Calculated properties

SiO$_{2}$(101) (α-cristobalite, 4.9 single silanols/nm²), band of the antisymmetric C-H stretch of CH3 bonded to Si (6 modes per cell) at the reacting site before the step O-SiMe3* + ZnEt2 → O-ZnEt* + SiMe3Et (earlier: SiMe3(NMe2) binds at O-H and loses NMe2 as HNMe2), simulation cell of 1.6 nm² / PBEsol / mean bond distance of the stretching bonds 1.104 Å
(0001) face of β-Si$_{3}$N$_{4}$ bearing 6.0 NH$_{2}$ and 6.0 NH per 100 Å², reaction N-H* + N-B(NH2)2* → (N)2B(NH2)* + NH3 (condensation; following N-H* + BCl3 → N-BCl2* + HCl and then N-BCl2* + NH3 → N-BCl(NH2)* + HCl and then N-BCl(NH2)* + NH3 → N-B(NH2)2* + HCl; the grafted B is bonded to one NH of the surface), simulation cell of area 1.50 nm² / HSE06-D3(BJ)//r²SCAN+rVV10 / calculated pre-reaction bandgap of the thin slab with surface states included 4.17 eV / vacuum-referenced highest occupied level of the unreacted slab -4.91 eV / E$_{LUMO}$ − E$_{vac}$ of the slab before reaction -0.74 eV / calculated energy gap of the reacted thin slab including surface states once any gaseous product has left 4.19 eV / position of the slab's highest filled level on the vacuum scale following the reaction and release of any volatile product -4.94 eV / E$_{LUMO}$ of the reacted slab vs. vacuum (any gas-phase product removed) -0.76 eV
Si–H bond of SiH$_{2}$(GeH$_{3}$)–H, a SiGe cluster model, cleaved by acid hydrolysis with H$_{3}$O⁺ in water, 3 more waters included explicitly, 1 mol dm⁻³ etchant, proceeds directly with no adduct / DLPNO-CCSD(T)/CBS//B3LYP-D4 plus ωB97M-V/SMD solvation (remark: this method missed its lab check; probably too high, as the hydronium must stay beside the bond) / activation free energy at 25 °C (largest rise from the reactants or any earlier minimum) 141.7 kJ mol⁻¹ / log10(k$_{Eyring}$/s⁻¹) per bond at 25 °C with 1 mol/L etchant -12.0
Si-rich hydrogenated amorphous silicon nitride (a-SiN:H, 13 at.% H, Si$_{52}$N$_{56}$H$_{16}$ supercell), reaction Si-Si + NH3 → Si-NH2 + H-Si of one molecule with one Si-Si bond, at one 2.37 Å bond picked as typical, with the attacked Si bonded to 2 N and 2 Si, and the leaving Si to 1 H, 2 N and 1 Si at angles of 100°, 114° and 119° to the bond / r²SCAN+rVV10 (remark: the glass is a bond-switching model) / calculated electronic gap of the cell at k = 0 before the gas molecule enters 2.65 eV / calculated Γ-point electronic gap of the cell in the initial state (molecule in place, not yet reacted) 2.66 eV / calculated Γ-point band gap of the product supercell 2.96 eV
zinc-blende SiGe, P-on-Si substitution adjacent to a F interstitial defect, an ordered alloy, charge 0, Cs symmetry, local vibrational mode: the highest of 7, mostly of atoms other than the defect's F and P / r²SCAN / change in harmonic wavenumber when one silicon-28 atom 1.83 Å from the defect's fluorine is replaced by silicon-30 -6.9 cm-1
HfZrO$_{4}$ [Pc, monoclinic], Y-on-Hf substitution, polar orthorhombic phase, Hf and Zr in alternate (001) planes, charge 0, spin 1/2, about C1 symmetry, nucleus: Hf with 7 O at 2.09 to 2.21 Å, 2.13 Å from the atom with the most spin / HSE06 (remark: a lower, rearranged state exists; the defect's images may have set the spin's place; the isotropic part lacks core polarization) / ¹⁷⁷Hf isotropic hyperfine parameter a$_{iso}$ -17.3 MHz / dipolar ¹⁷⁷Hf hyperfine coupling constant T (A∥ = a$_{iso}$ + 2T) -0.58 MHz
Si2N2O [Cmc21], Mn on Si's site, charge 0, spin 3/2, about C1 symmetry, nucleus: N with 2 Si at 1.73 Å and 1 Mn at 1.81 Å, 1.81 Å from the atom with the most spin / HSE06 / a$_{iso}$(¹⁴N) -4.92 MHz / axial part b of the ¹⁴N hyperfine interaction (A∥ = a$_{iso}$ + 2b) -1.77 MHz / C$_{Q}$(¹⁴N) -1.99 MHz / EFG asymmetry parameter η 0.74 / net spin within the atom's Voronoi cell -0.042 electrons / l = 0 projected spin population in the atom's PAW sphere -0.006 electrons
gaseous YH(NEtMe)2, name: bis(ethylmethylamido)hydridoyttrium / G0W0@ωB97X-D3(BJ)//ωB97X-D3(BJ) (remark: not checked against measurements) / ionization energy of occupied level 1, counted from the highest, degenerate levels grouped 7.9 eV / ionization energy of occupied level 2, counted from the highest, degenerate levels grouped 8.1 eV / ionization energy of occupied level 3, counted from the highest, degenerate levels grouped 8.8 eV / ionization energy of occupied level 4, counted from the highest, degenerate levels grouped 10.4 eV / ionization energy of occupied level 5, counted from the highest, degenerate levels grouped 12.3 eV / ionization energy of occupied level 6, counted from the highest, degenerate levels grouped 12.4 eV
an intermediate of the gas-phase ligand exchange RuCl2(CO)3 + Al(CH3)3 → Ru(CH3)Cl(CO)3 + Al(CH3)2Cl, singlet, with both the old and the new bonds / ωB97M-V//ωB97X-D3(BJ) (remark: not checked against measurements) / ΔH(298 K) relative to separated reactants -173.2 kJ mol⁻¹
In-Ga-Zn oxide (amorphous, 1:3:2 metal atomic ratio), Ga atom (with a share of the trapped electrons; neighbours O at 1.85, 1.90 and 1.92 Å; nearest metal Ga at 2.44 Å; 1.75 Å from the defect) at an O vacancy (charge 0; the missing O was bonded to 1 In and 2 Ga; nearest metals Ga at 1.6 Å, Ga at 1.8 Å, In at 2.5 Å, Ga at 3.0 Å and Zn at 3.2 Å) / r²SCAN (remark: not checked against measurements; a learned potential made the glass; with the core hole its sign may differ) / initial-state chemical shift of the Ga 1s binding energy from its mean in the defect-free film -0.03 eV / initial-state Ga 1s core-level binding energy shift relative to the same atom in the defect-free structure 0.26 eV
hydroxylated monoclinic HfO2(001), with 7.6 bridging OH per nm², band of the O-H stretch of OH bonded to two Hf and Mo (one mode per cell) at the reacting site before the step O-H* + O-MoO2Cl* → (O)2MoO2* + HCl (earlier: MoO2Cl2 binds at O-H and loses Cl as HCl), 1.1 nm² cell / rev-vdW-DF2 (remark: not checked against measurements) / infrared intensity per cell for polarization perpendicular to the surface 5.4 km/mol
non-crystalline Ga$_{2}$O$_{3}$, O atom (bonded to 3 Ga; 3.85 Å from the defect) at an O vacancy holding two H (charge 0; as two H on metals; the missing O was bonded to 3 Ga; nearest metals Ga at 1.8 Å, Ga at 1.9 Å, Ga at 2.0 Å, Ga at 2.8 Å and Ga at 3.2 Å) / r²SCAN (remark: not checked against measurements; a learned potential made the glass; with the core hole its sign may differ) / initial-state chemical shift of the O 1s binding energy from its mean in the defect-free film 0.51 eV / initial-state O 1s core-level binding energy shift relative to the same atom in the defect-free structure 0.01 eV
Mo [Im-3m, cubic], interstitial B paired with Al substituting for Mo, supercell, N$_{sites}$ = 108 / PBEsol on rescaled r²SCAN geometries (remark: not checked against measurements; too high if a lone guest has a lower form; the interaction reaches far, so further shells and periodic images may matter; only an order of magnitude, with no vibrational entropy) / log₁₀ K$_{pair}$ at 100 °C (dilute-limit equilibrium ratio of pair concentration to the product of isolated-solute concentrations, all per host atom) 5.1 / log₁₀ K$_{pair}$ at 400 °C (dilute-limit equilibrium ratio of pair concentration to the product of isolated-solute concentrations, all per host atom) 3.1
adsorbate-free Ta (110) facet, O atom (bonded to C, and to 2 Ta of the surface) of intact adsorbed hexafluoroacetylacetone (enol), adsorbed at an areal density of 0.81/nm² / RPBE ΔSCF on r²SCAN+rVV10 geometries (remark: not checked against measurements) / core-level O 1s binding-energy shift (relative to O bonded to C in gaseous Hhfac, after adding the adsorbate-free surface's work function) -2.14 eV
glassy LaAlO$_{3}$, reaction La-O + H2 → La-H + H-O of one molecule with one La-O bond, at one typical 2.5 Å bond of the attacked LaO8 unit, leaving-group O attached to 1 Al and 3 La, its other bonds at 92°, 98° and 104° to this one / r²SCAN+rVV10 (remark: not checked against measurements; a learned potential made the glass; other bonds change too; the search is unsure in glasses with a metal; includes a lasting rearrangement of the glass) / reactant complex energy with respect to the isolated molecule and the empty glass 1.01 eV
the aqueous oxidation of the Si-Si bond of SiF3-Si(GeH3)3 (a cluster model of SiGe) by H2O2, 3 further explicit waters, etchant at 1 mol/L, multistep oxidation / PBE0-D3(BJ)/SMD//B3LYP-D4 (remark: this method missed its lab check) / Gibbs energy change ΔG for forming the prereaction complex from the separated reactants at 25 °C 39.9 kJ mol⁻¹ / Gibbs free energy of the first transition state (Si-O bond formation and H transfer) relative to the separated reactants at 25 °C 37.3 kJ mol⁻¹ / relative Gibbs energy of the intermediate adduct (25 °C, separated reactants taken as zero) 32.5 kJ mol⁻¹ / Gibbs energy of the second transition state relative to the separated reactants (2 Si-O bonds form, Si-Si breaks, O-O breaks and H transfer, 25 °C) 50.5 kJ/mol / Gibbs free energy of the product complex relative to the separated reactants at 25 °C -472.0 kJ mol⁻¹